Simulation summary

cubic BaSrFe2O6 (No. 225) by r²SCAN => crystal density 6.114 g/cm3, nearest-neighbor distance averaged over all atoms 2.105 Å, unit-cell edge length a 7.775 Å, average bond length from Ba to its 12 closest atoms 2.749 Å, average bond length from Sr to its 12 closest atoms 2.749 Å
orthorhombic K2TaNbO6 (No. 44) by r²SCAN => lowest zone-center optical phonon frequency (negative if imaginary) -30.56 1/cm, one-third of the trace of the high-frequency dielectric tensor 4.934, long-wavelength refractive index n∞ averaged over polarisation directions 2.221 [measured: KTa0.5Nb0.5O3 (alloy): refractive index = 2.275 (film, at 488 nm)]
orthorhombic CsNaAu2F8 (No. 44) by PET-MAD-S 1.6 (machine-learned potential) => formation energy per atom -1.9 eV per atom
cubic NbRhGe (No. 216), uniaxially strained by +1.5% along [110] by r²SCAN => E(ε) − E(0) 2.533 meV/atom, σ (uniaxial, tension positive) 3.224 GPa
monoclinic Cd2ZnSe3 (No. 8) by PBEsol => cell volume per atom 26 Å^3/atom
tetragonal SrTe3 (No. 127) by WC => formation energy per atom -0.8 eV per atom
B3N2P (Imm2), -0.5% biaxial strain in the (100) plane by PBEsol => lowest zone-center optical phonon frequency (negative if imaginary) 356.9 1/cm, average lattice thermal conductivity at room temperature 199.3 W/m-K, isotropic average of the lattice thermal conductivity tensor at room temperature in the absence of isotopic disorder 223.1 W/m-K
orthorhombic ScInZr2N4 (No. 65) by r²SCAN+SOC => formation energy per atom -1.4 eV per atom
rhombohedral MgCdZnS3 (No. 160) by SevenNet-0 (machine-learned potential) => VRH shear modulus G 20.11 GPa, Young's modulus E in the Hill approximation 53.97 GPa, c11 84.75 GPa, c12 44.22 GPa, c13 40.08 GPa, c33 93.84 GPa
rhombohedral Sc2Au3In2 (No. 166) by HSE06 => formation energy per atom -0.6 eV per atom
orthorhombic CoNiAgIr (No. 25), uniaxially strained by -0.5% along [010] by HSE06 => magnetic moment per atom 1.1 μ_B/atom
BAl2InN3P (Amm2) by r²SCAN+rVV10 => cell volume per atom 12 Å^3/atom